Computed values

1. amorphous SiO2 with 4.1 OH/nm², reaction O-H* + MoOCl4 → O-MoOCl3* + HCl at a full inhibitor layer of (dimethylamino)trimethylsilane (bound by SiMe3(NMe2) + H* → SiC3H9* + C2H7N; 2.8 per nm²), less one molecule per cell,, in-plane cell area 1.45 nm², pressure of the gas 10 Pa: transition-state theory on optB88-vdW//r2SCAN+rVV10 (remark: not checked against measurements; one patch of a glass that a learned potential made; the slab has a lower form; with estimated vibrations) Arrhenius activation energy of the reaction from the adsorbed state at 400 °C 0.88 eV, log10 k_fwd (k_fwd in s⁻¹, adsorbed reactant) at 400 °C 5.8, log10 kr (reverse reaction, kr in s⁻¹) at 400 °C 9.3, lg of the reactive collision probability at the surface at 400 °C -5.8
2. clean Ru(0001) surface, reaction Ru(dmpd)2 → C14H21Ru* + H* (by C-H scission; Ru(dmpd)2 = bis(2,4-dimethylpentadienyl)ruthenium) at a full inhibitor layer of aniline (bound by aniline → C6H6N* + ½ H2; 1.9 per nm²), less one molecule per cell,, in-plane cell area 1.57 nm², pressure of the gas 10 Pa: transition-state theory on r2SCAN+rVV10 (remark: not checked against measurements; with estimated vibrations) Arrhenius activation energy of the reaction from the adsorbed state at 250 °C 0.03 eV, log10 of the prefactor of the reaction from the adsorbed state in s⁻¹ at 250 °C 13.1, log10 k_fwd (k_fwd in s⁻¹, adsorbed reactant) at 250 °C 12.8, log10 kr (reverse reaction, kr in s⁻¹) at 250 °C 6.5, lg of the reactive collision probability at the surface at 250 °C 0.0
3. amorphous Si3N4 with 4.3×10¹⁴ cm⁻² NH2 and 4.3×10¹⁴ cm⁻² NH, reaction N-H* + Ti(NMe2)4 → N-Ti(NMe2)3* + HNMe2 (Ti(NMe2)4 = tetrakis(dimethylamido)titanium) at a full inhibitor layer of acetic acid (bound by AcOH + NH2* → C2H3O2* + NH3; 4.3 per nm²), in-plane cell area 1.16 nm², pressure of the gas 10 Pa: transition-state theory on optB88-vdW//r2SCAN+rVV10 (remark: not checked against measurements; its edge-sharing tetrahedra may be unusually reactive; one patch of a glass that a learned potential made; the slab has a lower form; with estimated vibrations) Arrhenius activation energy of the reaction from the adsorbed state at 250 °C 1.51 eV, log10 k_fwd (k_fwd in s⁻¹, adsorbed reactant) at 250 °C -4.3, log10 kr (reverse reaction, kr in s⁻¹) at 250 °C 12.9, lg of the reactive collision probability at the surface at 250 °C -13.5
4. clean W(110) surface, reaction [S]* + MoCl5 → Cl* + [S]MoCl4* at a full inhibitor layer of benzenethiol (bound by PhSH → C6H5* + S* + ½ H2; 2.0 per nm²), in-plane cell area 1.48 nm², pressure of the gas 10 Pa: transition-state theory on optB88-vdW//r2SCAN+rVV10 (remark: not checked against measurements; from a constrained structure, not a true saddle; with estimated vibrations) Arrhenius activation energy of the reaction from the adsorbed state at 400 °C 0.63 eV, log10 k_fwd (k_fwd in s⁻¹, adsorbed reactant) at 400 °C 8.5, log10 kr (reverse reaction, kr in s⁻¹) at 400 °C 6.8, log10 of the one-way (forward) rate per site in s⁻¹ at 400 °C, with no reverse reaction 4.1